Crystal & Symmetry & System & Method & Remark & Result \\
\hline
VNb$_2$CN$_2$ & No. 164 & - & MACE-MPA-0 (machine-learned potential) & - & cell volume per atom 10.3 Å³ per atom \\
Pd$_2$BiTe & No. 187 & - & OFR2 & - & ΔH$_f$ -0.36 eV per atom \\
MoCr4Al & F-43m & +0.75% uniaxial strain along [110] & HSE06 hybrid DFT & - & computed bandgap 0.00 eV \\
Zr$_3$Ge$_4$ & No. 63 & - & r2SCAN meta-GGA & - & distance from Ge to its farthest first-shell neighbor 2.996 Å \\
Ni$_3$In$_2$Te$_2$ & No. 12 & - & DFT (PBEsol) & - & cell volume per atom 18.8 Å³ per atom \\
BaNa$_2$GeSSe$_3$ & No. 8 & +1% biaxial strain in the (001) plane & HSE06 hybrid DFT & - & distance from Se to its farthest first-shell neighbor 2.369 Å; relative change in the (001) interplanar spacing -0.865 % \\
Sn$_4$Si$_7$C & No. 6 & +1% biaxial strain in the (010) plane & r2SCAN meta-GGA & - & density of states within about 0.4 eV of the Fermi energy 0.122 states/eV per atom; ΔE vs. the undeformed cell 2.074 meV/atom; avg. in-plane stress (+ = tension) 1.575 GPa \\
sodium aurate & No. 63 & +1% uniaxial strain along [010] & HSE06@PBE & - & computed smallest direct gap 3.454 eV \\
PtV2S2Se4 & C2/m & - & vdW-DF3-opt1 & doubtful: it includes the strain energy of another functional's geometry & ΔH$_f$ -0.67 eV per atom \\
Ti$_3$W$_2$Rh & No. 139 & I4/mmm order with 67% unlike pairs & PET-MAD-S 1.6 (machine-learned potential) & - & ΔH$_f$ -0.27 eV per atom \\
Rh2AuGe & Fm-3m & - & HSE06 hybrid DFT & - & cell volume per atom 14.7 Å³ per atom \\
Mg2GdAg & I4/mmm & at 3 GPa & DFT (PBEsol) & - & cell length a 4.851 Å; c-axis length 6.896 Å; theoretical density 6.421 g/cm3; average nearest-neighbor distance 2.976 Å; shortest Gd nearest-neighbour distance 2.976 Å; distance from Gd to its farthest first-shell neighbor 2.976 Å \\
Hf$_4$InGa & No. 65 & +1.2% uniaxial strain along [010] & SCAN+rVV10 & - & density of states within about 0.2 eV of the Fermi energy 0.376 states/eV per atom \\
PtVMoTe$_6$ & No. 8 & - & rev-vdW-DF2 & - & ΔH$_f$ -0.30 eV per atom \\
CaCd2P2 & P-3m1 & +2% biaxial strain in the (0001) plane & DFT (PBEsol) & - & lowest Γ-point phonon frequency excluding acoustic modes (imaginary reported as negative) 72.97 1/cm \\
La2S2HF & P-6m2 & on the lattice of La2Se2HF & r2SCAN meta-GGA & - & CBM effective mass 0.58 mₑ \\
RhAgP$_2$O$_8$ & No. 12 & - & MS-PBEl & doubtful: it includes the strain energy of another functional's geometry & ΔH$_f$ -1.37 eV per atom \\
A15 Ta$_3$Sb & - & - & PET-MAD-S 1.6 (machine-learned potential) & - & ΔH$_f$ -0.17 eV per atom \\
gamma-Si3N4 & Fd-3m & +0.8% uniaxial strain along [110] & DFT (PBEsol) & - & harmonic mean of the directional hole effective masses 0.758 mₑ; ΔE vs. the undeformed cell 0.967 meV/atom; longitudinal stress in uniaxial tension (+) or compression (−) 4.885 GPa \\
RuCuCo & Pmm2 & - & PET-OMat-S (machine-learned potential) & - & lowest Γ-point phonon frequency excluding acoustic modes (imaginary reported as negative) 84.32 1/cm \\
CaNiCl$_6$ & No. 148 & - & DFT (PBEsol) & - & cell volume per atom 22.1 Å³ per atom \\
Zn$_2$HgS$_2$Te & No. 8 & - & DFT (PBEsol) & - & cell volume per atom 23.8 Å³ per atom \\
ScPd5As & P4/mmm & - & r²SCAN+rVV10 & - & ΔH$_f$ -0.74 eV per atom \\
CsMgZn$_3$As$_3$ & No. 25 & on the lattice of CsCdZn3As3 & r2SCAN meta-GGA & - & average nearest-neighbor distance 2.701 Å; average Mg-site bond length (9 nearest neighbors) 2.873 Å \\